{"compound": "tantalum diarsenide(001) surface", "space_group": "I4/mmm, no. 139", "system": "8.5 Å film", "method": "r²SCAN", "calculated electronic band gap [eV]": 0.00}
{"compound": "Fe₆Co₅Ni", "system": "(101̄0)-oriented slab, about 10 Å thick ({211} on the underlying cubic axes), with Pt for the outermost Fe", "method": "HSE12s", "calculated electronic band gap [eV]": 0.00}
{"compound": "Sc₃AgIn₂(101̄0) surface", "space_group": "P3̄m1, no. 164", "system": "12.8 Å film", "method": "r²SCAN", "calculated electronic band gap [eV]": 0.00}
{"compound": "YAuO", "space_group": "P4/nmm", "system": "(100) surface, 9.5 Å film", "method": "r2SCAN+rVV10", "calculated electronic band gap [eV]": 0.43}
{"compound": "Ba₂Y₄Se₃S₃", "space_group": "C2/m, no. 12", "method": "WC", "calculated electronic band gap [eV]": 0.00}
{"compound": "In₅N₂P₂Sb(100) surface", "space_group": "I4̄m2, no. 119", "system": "3.9 Å film", "method": "HSE06", "remark": "doubtful: the gap is so narrow that the bands may be crossed or inverted", "calculated electronic band gap [eV]": 0.12}
{"compound": "RbAgO2", "space_group": "C2/c", "system": "(100) surface, 13.1 Å film", "method": "HISS", "calculated electronic band gap [eV]": 3.13}
{"compound": "NbPdSi", "space_group": "Pnma", "system": "(010) surface, 3.7 Å film", "method": "HSE06", "calculated electronic band gap [eV]": 0.00}
{"compound": "Ti₂MoGe₆", "space_group": "C222, no. 21", "method": "r2SCAN+rVV10", "calculated electronic band gap [eV]": 0.00}
{"compound": "BaZnAl3", "space_group": "I-4m2", "method": "LDA", "calculated electronic band gap [eV]": 0.00}
{"compound": "Rh₃Zn₂Al(010) surface", "space_group": "Cmmm, no. 65", "system": "18.9 Å film", "method": "HSE06", "calculated electronic band gap [eV]": 0.00}
{"compound": "Ti2N2O", "space_group": "Cmc21", "method": "N12-SX", "calculated electronic band gap [eV]": 3.30}